Simulation summary

When triclinic Nb$_2$F$_{13}$ [#2] is calculated with r²SCAN+rVV10, the bulk over shear modulus is 1.77, the longitudinal sound speed is 2.55 km/s, the transverse sound speed is 1.45 km/s, the mean sound speed is 1.61 km/s, the Debye temperature is 201 K and the minimum lattice thermal conductivity is 0.54 W/(m K). When monoclinic CsTlNbBr$_6$ [#15] is calculated with r²SCAN+rVV10, the site moments (Nb) is 0.69 μB. We ran DFT-r2SCAN on X2-Sc2SiO5 [C2/c] and found that its bulk over shear modulus is 1.93, its longitudinal sound speed is 8.05 km/s, its transverse sound speed is 4.45 km/s, its mean sound speed is 4.96 km/s, its Debye temperature is 650 K and its minimum lattice thermal conductivity is 1.8 W/(m K). We ran r²SCAN+rVV10 on hexagonal scandium monotelluride [#187] and found that its absorption of a small sphere in water (400 to 700 nm) is 11 μm²/μm³ and its absorption of a small sphere in water (700 to 1350 nm) is 5.6 μm²/μm³. We ran r²SCAN+U on β-cobalt sulfate and found that its bulk over shear modulus is 1.88, its longitudinal sound speed is 6.19 km/s, its transverse sound speed is 3.45 km/s, its mean sound speed is 3.84 km/s, its Debye temperature is 508 K and its minimum lattice thermal conductivity is 1.4 W/(m K). We ran r²SCAN+rVV10 on monoclinic Ge$_3$SbSe$_6$ [#11] and found that its field gradient Vzz (Sb) is -13.8 ×10²¹ V/m², its field gradient's asymmetry (Sb) is 0.40, its quadrupole coupling size (Sb) is 181 MHz and its highest NQR line (Sb) is 52.8 MHz. We ran DFT-r2SCAN on trigonal Pd$_4$PtCu$_7$ [#164] and found that its mean Bader basin volume (Pd) is 15.0 Å³, its mean Bader basin volume (Pt) is 16.1 Å³ and its mean Bader basin volume (Cu) is 11.6 Å³. When tetragonal YMo$_2$Ga$_2$ [#139] is calculated with DFT-r2SCAN, the permittivity at 633 nm (ε1) is 9.0 and the permittivity at 633 nm (ε2) is 27. When rhombohedral AgZnIn$_2$ [#166] is calculated with DFT-r2SCAN, the interband ε2 (0.5 eV) is 103, the interband ε2 (0.75 eV) is 76, the interband ε2 (1 eV) is 50, the interband ε2 (1.25 eV) is 40, the interband ε2 (1.5 eV) is 27 and the interband ε2 (2 eV) is 20. When USnSe3 [P21/m] is calculated with r²SCAN+rVV10 shifted to the HSE06 gap, the refractive index at 589 nm (along b) is 3.47, the refractive index at 589 nm (at 15° from c) is 3.51 and the refractive index at 589 nm (at 37° from a) is 3.97. When Li2Se2O7 [Pnma] is calculated with DFT-r2SCAN, the electron density of states mass is 0.80 m_e, the effective density of conduction states at 300 K is 1.8e+19 per cm³, the distance to the next conduction band is 0.40 eV, the hole mass is 7.9 m_e, the hole density of states mass is 11 m_e and the effective density of valence states at 300 K is 9.4e+20 per cm³. When ZnCrPuO6 [P-31c] is calculated with r²SCAN+U, the energy above hull is 251 meV/atom and the density is 7.41 g/cm³.